{"compound": "TiNiGa", "space_group": "P-62m, No. 189", "method": "r2SCAN", "formation energy [eV per atom]": -0.58}
{"compound": "InAl2N3", "space_group": "Cmc2_1, No. 36", "method": "r2SCAN+rVV10", "formation energy [eV per atom]": -1.16}
{"compound": "orthorhombic magnesium silicon nitride", "space_group": "Pna2_1, No. 33", "method": "PBEsol", "formation energy [eV per atom]": -1.28}
{"compound": "FeGa2O4", "space_group": "Imma", "method": "r2SCAN", "formation energy [eV per atom]": -1.84}
{"compound": "ScSbS3", "space_group": "P2_1/m, No. 11", "method": "r2SCAN+rVV10", "formation energy [eV per atom]": -1.22}
{"compound": "Sc5Zr5Ga6", "space_group": "Amm2, No. 38", "method": "r2SCAN", "formation energy [eV per atom]": -0.58}
{"compound": "potassium tetraperoxoniobate", "space_group": "I-42m, No. 121", "method": "r2SCAN", "formation energy [eV per atom]": -1.54}
{"compound": "TbScGe", "space_group": "I4/mmm, No. 139", "method": "PBEsol", "formation energy [eV per atom]": -0.77}